hydroxylated α-cristobalite SiO2(101) (single silanols, 4.9 OH/nm²), Cl atom (in Cl4H2NSi2; bonded to Si; Cl-Si 2.03 Å; one of 3 alike) of the adsorbed product of the step O-Si(SiCl3)Cl2* + NH3 → O-Si(SiCl3)Cl(NH2)* + HCl (earlier: Si2Cl6 binds at O-H and loses Cl as HCl; SiCl3 = trichlorosilyl), coverage 0.61 per nm² by r²SCAN ΔSCF on r²SCAN+rVV10 geometries (remark: not checked against measurements; the product may have lower forms) => Cl 2p3/2 core-level shift (CLS) from the line of Cl bound to Si in gas-phase Si2Cl6 -0.32 eV, Cl 2p3/2 CLS in the initial-state approximation, relative to Cl bonded to Si in isolated Si2Cl6 molecules 0.15 eV, final-state relaxation contribution to the Cl 2p3/2 chemical shift from chlorine bonded to silicon in the free Si2Cl6 molecule -0.47 eV
dissociation step *CHCHCCHCH → *CHCHCCH + *CH on the (110) facet of Mo by rev-vdW-DF2 => C–C distance at the transition state (breaking bond) 1.90 angstrom, magnitude of the imaginary frequency at the transition state in the rigid-slab approximation 374 cm^-1, net Bader charge on the adsorbate in the activated complex -2.51 e, ΔZPE‡ (forward) -0.08 eV
clean (10-10) face of GaN, neutral In atom on Ga's site, 1.32 nm² cell by r²SCAN+rVV10 => bond-averaged d(In–host) for In in the surface atomic layer 2.08 angstrom, mean In–host bond length d_avg at a site in the second atomic layer 2.11 angstrom, ⟨d(In–host)⟩ for In in atomic layer 3 2.13 angstrom, mean length of the In atom's bonds to the host (in the fourth atomic layer) 2.10 Å, average In–host bond length for In in the sixth atomic layer 2.10 angstrom
hydroxylated monoclinic HfO2(-111), with 2.3 terminal OH and 2.3 bridging OH per nm², O atom (in CH3O3S; bonded to S, and to Hf of the surface; one of 2 alike) of reacted MeSO3H (split into CH3O3S (on Hf) and H (on O)), coverage 0.76 per nm² by r²SCAN ΔSCF on r²SCAN+rVV10 geometries (remark: not checked against measurements; other products may be lower) => O 1s binding energy minus that of O bonded to S in gaseous CH3SO3H -1.47 eV, initial-state part of the O 1s shift (relative to O bonded to S in gaseous MeSO3H) 0.20 eV, final-state (screening) part of the O 1s shift (relative to O bonded to S in gaseous MeSO3H) -1.67 eV
the gas-phase dissociative ionization e⁻ + C2F6 → C2F5⁺ + F + 2 e⁻, parent molecule: hexafluoroethane by ωB97M-V//ωB97X-D3(BJ) => thermochemical threshold at 0 K 14.52 eV
N2O(ads) → N2(ads) + O(ads) on the Cu(111) surface by RPBE//rev-vdW-DF2 (remark: not checked against measurements) => energy of reaction with all species adsorbed separately -1.70 eV
HBr/Si(100) at a coverage of 0.8 HBr per nm², starting from the clean p(2×2) buckled-dimer surface, 1.18 nm² cell by HSE06//r²SCAN+rVV10 (remark: r2SCAN+rVV10 missed its lab check on level shifts) => VBM position of the slab on the absolute vacuum scale -5.61 eV, conduction band minimum of the slab relative to vacuum -4.70 eV
B2 ruthenium aluminide, Si at the Ru position by DFT-PBEsol (remark: not checked against measurements) => isotropic elastic dipole (positive for lattice expansion) 1.9 eV
glassy InGaZnO4, Zn atom (bonded to 5 O; to 6 O without the defect; 2.32 Å from the defect) at an O vacancy holding one H (charge +1; as H on metal; the missing O was bonded to 2 In, 1 Ga and 1 Zn; nearest metals Ga at 2.0 Å, In at 2.3 Å, Zn at 2.3 Å, In at 2.4 Å and Zn at 3.3 Å) by DFT (r2SCAN) (remark: such values missed their lab check; a learned potential made the glass) => nuclear quadrupole coupling constant C_Q of ⁶⁷Zn 15.8 MHz, EFG tensor asymmetry 0.26
pristine Pt(111), bis(ethylbenzene)molybdenum adsorbed, 1.07 nm² cell, gas at 10 Pa by transition-state theory on r²SCAN+rVV10 (remark: a structure isn't fully relaxed; crowded by its periodic images; its electronic state is in doubt; the adsorbed molecule has a nearly broken bond) => log10 of the equilibrium site occupancy (fraction of sites) by the intact molecule at 250 °C, neglecting reactions 0.0
Ta adatom on free-standing 1H-MoS2 monolayer with a MoS_3 vacancy cut from the upper face, one Mo removed with three of its S neighbours by HSE06+rVV10 on r²SCAN+rVV10 geometries (remark: the same calculation in r2SCAN+rVV10 missed its lab check) => binding energy at the most stable site, relative to the free atom (positive = bound) 10.02 eV, energy at the most stable site relative to an adatom on the pristine sheet -7.10 eV
organosilicate glass (SiCOH) with two methyl groups to three Si (modelled as Si27C18O45H54), reaction Si-CH3 + HBr → Si-Br + CH4 of one molecule with one Si-CH3 bond, mean over 3 typical bonds by PBE0-D3(BJ) on r²SCAN+rVV10 geometries (remark: barely checked against measurements; the glass is a bond-switching model; probably about 0.2 eV too low, to judge by coupled cluster on molecules; at some sites a higher saddle may lie on the way) => transition state energy E_TS (referenced to the free gas and pristine glass) 1.51 eV, activation energy E_a from the lowest-energy pre-reaction state at the bond 1.91 eV
gaseous Ir(CO)3(NO) by PBE0-D3(BJ) => central-atom-to-ligand Ir-C distance 1.926 angstrom, central-atom-to-ligand Ir-N distance 1.780 angstrom, IAO partial charge of the central Ir atom 0.84 e, Bader charge of the central Ir atom 0.72 e
the reaction RhI3* → RhI2* + I* on Si-terminated MnP-type RhSi(011) (axes b < a < c) by rev-vdW-DF2 (remark: this method puts whole depositions too far uphill) => energy of reaction with all species adsorbed separately -0.45 eV
GaN (gallium nitride), pair made of a vacancy on the Ga sublattice and Si at the Ga position, charge +1, spin 3/2, about C1 symmetry, nucleus: Si with 4 N at 1.71 to 1.81 Å, part of the defect, 5.15 Å from the atom with the most spin by r²SCAN on HSE06 geometries (remark: a state with opposed spins is lower; the ground state is unsure) => integrated spin magnetization in the atom's Voronoi volume 0.000 electrons
Nb (niobium) [Im-3m], Sn_Nb at the (112) CTB, after sliding sideways from the ideal structure by RPBE on r²SCAN geometries (remark: not checked against measurements; the reference site may not be converged) => E_seg at the site nearest the fault plane, negative for binding -0.054 eV
parallel bilayer of WS2 on MoS2 midway between AbA BcB and AbA CaC stacking, sites lettered from the bottom, anions in capitals, strained to a common lattice by optB86b-vdW (remark: not checked against measurements) => electrostatic potential jump from the vacuum below to the vacuum above 30.6 mV
vapor-phase oxidative addition (OA) step PtCl2(CO) + SiH2Cl2 → PtH(SiHCl2)Cl2(CO) by ωB97M-V//ωB97X-D3(BJ) (remark: this method missed its lab check on transition metals' reaction enthalpies; a species has a lower, rearranged form) => ΔH of reaction at 298 K -126.9 kJ mol⁻¹, Gibbs free energy of reaction at 100 °C and 1 bar -62.0 kJ mol⁻¹, Gibbs free energy of reaction at 200 °C and 1 bar -44.0 kJ mol⁻¹, Gibbs free energy of reaction at 300 °C and 1 bar -26.0 kJ mol⁻¹, Gibbs free energy of reaction at 400 °C and 1 bar -8.1 kJ mol⁻¹
an adatom of Al on free-standing monolayer 1T-ZrS2 by dielectric-dependent range-separated hybrid r²SCAN (remark: a shallow level, mostly set by the cell's size; depends on the cell's size; such values missed their lab check) => (+/0) donor level above the valence band 2.18 eV, (+/0) donor level below the conduction band 0.67 eV, ε(+1/0) vs. vacuum -5.32 eV
gas-phase fragmentation of the MoH2Cl3⁻ anion to H⁻ and neutral MoHCl3 by ωB97M-V//ωB97X-D3(BJ) (remark: not checked against measurements) => fragmentation energy at 0 K 3.81 eV
AlN (aluminum nitride), interstitial Cl, charge +1, no free-carrier scattering, 1e20 defects/cm³, averaged over directions by HSE06 (partly with r²SCAN force constants) + T-matrix and Boltzmann transport (remark: the same calculation in r2SCAN missed its lab check on dopants that give free carriers; the defect's scattering is probably a little low) => phonon thermal conductivity at 200 K 184 W/m·K, phonon thermal conductivity at 400 K 104 W/m·K, phonon thermal conductivity at 600 K 75.4 W/m·K
pristine TiN(100), surface Ti atom (bonded to H and 5 N; 0.1 Å above the adsorbate-free surface's top heavy atom) beside reacted EtCOOH (split into C3H5O2 (on Ti) and H (on Ti)), coverage 0.86 per nm² by r²SCAN on r²SCAN+rVV10 geometries (remark: other products may be lower) => ground-state q_Bader(Ti) 1.89 e, QTAIM charge of Ti in the presence of the core hole, including the hole's charge 1.50 e
SiF2I2 adsorbed on Si-terminated tetragonal WSi2(112) by rev-vdW-DF2 (remark: this method missed its lab check) => binding energy to the surface (negative if bound) -0.56 eV, formation energy with HF(g), SiH4(g), HI(g) and H2(g) as reference species -4.31 eV
amorphous indium gallium oxide with an atomic In:Ga ratio of 1:1, O atom (bonded to 1 In and 2 Ga; to 3 Ga without the defect; 3.95 Å from the defect) at interstitial H (charge -1; as H on metal; nearest metals Ga at 1.8 Å, In at 2.0 Å, In at 2.7 Å, In at 3.1 Å and In at 3.4 Å) by DFT (r2SCAN) (remark: such values missed their lab check; a learned potential made the glass; usually not the lowest form at this charge; includes a lasting rearrangement of the glass; the sign means little, as η is near 1) => NQCC C_Q for ¹⁷O 4.59 MHz, EFG tensor asymmetry 0.96
sinoite (disilicon dinitride oxide), Sb at the Si position, in its lowest form at each charge by DD-r²SCAN (remark: the supercell may bias an open shell's anisotropy; not checked against measurements) => minimum principal component of the elastic dipole tensor for q = 0 (positive = expansive) 2.5 eV, middle principal value of the elastic dipole tensor P_ij at q = 0 (positive = expands the crystal) 9.0 eV, highest principal component of the elastic dipole tensor, P_max (charge state 0, positive for expansion of the host) 19.6 eV
Co_W + H adatom pair in a suspended 2H-WS2 monolayer by hybrid DFT (HSE06) (remark: such values missed their lab check) => (−/2−) double acceptor level above the valence band 2.51 eV, (−/2−) double acceptor level below the conduction band -0.15 eV, ε(-1/-2) vs. vacuum -3.60 eV
a-InGaZnO (In:Ga:Zn = 1:1:4), O atom (bonded to 2 In and 1 Zn at 1.89 to 2.05 Å), defect-free, quenched sample 1 by HSE06 on r²SCAN geometries (remark: such values missed their lab check; a learned potential made the glass) => NQCC C_Q for ¹⁷O 5.11 MHz
gaseous PH(OH), name: hydrido(hydroxo)phosphorus by ωB97M-V//ωB97X-D3(BJ) => P(3p) character of the hole left by vertical ionisation 83 %, O(2p) character of the hole left by vertical ionisation 16 %, root-mean-square radius of the orbital emptied on vertical ionisation 1.5 angstrom
wurtzite Ga0.75Sc0.25N containing 8.33 at.% lanthanum relative to total cations, stress-free, one quasi-random Ga32Sc12La4N48 cell by r²SCAN+rVV10 => average effective coordination number of N 3.7, mean bond length around N 1.999 angstrom
α-silicon nitride, interstitial Mn by hybrid DFT (HSE06) (remark: a lower state may be missing; less sure for a partly filled d or f shell; the host's gap may be too narrow; this method missed its lab check) => (2+/+) double donor level above the valence band 3.38 eV, (2+/+) double donor level below the conduction band 2.75 eV, (+/0) donor level above the valence band 4.74 eV, (+/0) donor level below the conduction band 1.39 eV, (0/−) acceptor level above the valence band 5.14 eV, (0/−) acceptor level below the conduction band 0.99 eV
gas-phase reaction [InCl2(OH)]2 → 2 InCl2(OH) by a collision-limit estimate on ωB97M(2)//PBE0-D3(BJ) (remark: not checked against measurements) => upper bound on log10(k∞/s⁻¹) at 200 °C -4.5, upper bound on log10(k∞/s⁻¹) at 300 °C -0.1, upper bound on log10(k∞/s⁻¹) at 400 °C 2.9
SiC (silicon carbide) [P6_3mc], substitutional Sn on the Si site at the C core of the basal 30° Shockley partial dislocation, 4H polytype, Burgers vector 1/3⟨1-100⟩, line along ⟨11-20⟩, glide plane (0001), core structure: glide set, with its core atoms paired along the line, one defect per 12.3 Å of line by DFT (r2SCAN) => Sn nearest-neighbour distance at the dislocation core (q = 0) 2.12 angstrom, Loewdin partial charge of the tin atom at the dislocation core, for overall defect charge 0 1.04 e, distance r from the core center, most stable site, charge state 0 1.5 angstrom, excess Voronoi volume, in the undecorated dislocation core, of the lowest-energy site for defect charge 0 11.6 %